Computed values

Crystal  System  Method  new Ge–I bond length in the product [Å]
Ge(111) terminated with one H per outermost Ge atom  etch step (*Ge)GeI3 → *GeI + GeI2(g) (GeI2 leaving; once the site has reacted with 2 HI), 1.25 nm² surface cell  r2SCAN+rVV10  2.67